[DFT-PBEsol] MnAuCuAl (space group F-43m) (remark: without LO-TO splitting): top optical phonon = 252 cm⁻¹
[EAM (force field)] Ta5Mo4Pt (space group P4/mmm) (remark: without LO-TO splitting): top optical phonon = 217 cm⁻¹
[DFT-PBEsol] Hg5SeTe4 (space group Cm) (remark: doubtful: it relaxed to a cell whose proportions differ from the given one's by over 8%; without LO-TO splitting): top optical phonon = 158 cm⁻¹
[DFT-PBEsol] MnFe3Co2 (space group Cmmm) (remark: without LO-TO splitting): top optical phonon = 312 cm⁻¹